With r²SCAN, we obtain for CaAs2 (space group P2_1/m, #11) a mean phonon frequency of 152 cm-1, a Debye temperature of the mean phonon frequency of 291 K, a widest phonon gap of 0 cm-1, a zero point energy of 28.2 meV/atom and an isochoric specific heat at 298 K of 0.375 J/(g K). With r²SCAN, we obtain for CaPdTeO6 (space group P-31c) a mean phonon frequency (Ca) of 203 cm-1, a mean phonon frequency (Pd) of 274 cm-1, a mean phonon frequency (Te) of 250 cm-1 and a mean phonon frequency (O) of 472 cm-1. Calculations on ZnInON (space group Pmc2_1, #26) with r²SCAN yield a mean phonon frequency of 317 cm-1, a Debye temperature of the mean phonon frequency of 609 K, a widest phonon gap of 73 cm-1, a zero point energy of 59.0 meV/atom and an isochoric specific heat at 298 K of 0.378 J/(g K). With r2SCAN+U, we obtain for MoO(PO4) (space group Cc, #9) a mean phonon frequency (Mo) of 270 cm-1, a mean phonon frequency (P) of 641 cm-1 and a mean phonon frequency (O) of 506 cm-1. With r²SCAN, we obtain for Ru4Al3B2 (space group P4/mmm, #123) a mean phonon frequency (Ru) of 204 cm-1, a mean phonon frequency (Al) of 307 cm-1 and a mean phonon frequency (B) of 506 cm-1. With r²SCAN, we obtain for Mg2TiO4 (space group P4122) a mean phonon frequency (Mg) of 340 cm-1, a mean phonon frequency (Ti) of 314 cm-1 and a mean phonon frequency (O) of 458 cm-1. With r2SCAN+rVV10, we obtain for MnNb2S6 (space group C2/m, #12) a mean phonon frequency (Mn) of 205 cm-1, a mean phonon frequency (Nb) of 202 cm-1 and a mean phonon frequency (S) of 274 cm-1. With r²SCAN, we obtain for RuB2 (space group Pmmn) a mean phonon frequency (Ru) of 222 cm-1 and a mean phonon frequency (B) of 601 cm-1. With r²SCAN, we obtain for antiperovskite Ti3InC a mean phonon frequency (Ti) of 232 cm-1, a mean phonon frequency (In) of 133 cm-1 and a mean phonon frequency (C) of 569 cm-1. With r²SCAN, we obtain for ordered BeSn0.5Si0.5As2 (space group I-4, #82) a mean phonon frequency (Be) of 468 cm-1, a mean phonon frequency (Sn) of 146 cm-1, a mean phonon frequency (Si) of 340 cm-1 and a mean phonon frequency (As) of 180 cm-1. Calculations on Bi2CuIrO8 (space group Cmmm, #65) with r²SCAN yield a mean phonon frequency of 312 cm-1, a Debye temperature of the mean phonon frequency of 598 K, a widest phonon gap of 39 cm-1, a zero point energy of 58.0 meV/atom and an isochoric specific heat at 298 K of 0.301 J/(g K). Calculations on Cs3SbO3 (space group P2_13, #198) with r2SCAN+rVV10 yield a mean phonon frequency (Cs) of 69 cm-1, a mean phonon frequency (Sb) of 161 cm-1 and a mean phonon frequency (O) of 328 cm-1. With r2SCAN+U, we obtain for SrCo3(CO3)4 (space group R3, #146) a mean phonon frequency (Sr) of 142 cm-1, a mean phonon frequency (Co) of 196 cm-1, a mean phonon frequency (C) of 1008 cm-1 and a mean phonon frequency (O) of 518 cm-1. With r²SCAN, we obtain for RbSO2F (space group P21/m) a mean phonon frequency (Rb) of 75 cm-1, a mean phonon frequency (S) of 468 cm-1, a mean phonon frequency (O) of 437 cm-1 and a mean phonon frequency (F) of 211 cm-1. With r²SCAN, we obtain for Y5Ge3 (space group P6_3/mcm, #193) a mean phonon frequency (Y) of 131 cm-1 and a mean phonon frequency (Ge) of 143 cm-1. Calculations on ordered Cd0.25Zn0.75S (space group P-43m, #215) with r²SCAN yield a mean phonon frequency (Cd) of 107 cm-1, a mean phonon frequency (Zn) of 145 cm-1 and a mean phonon frequency (S) of 268 cm-1.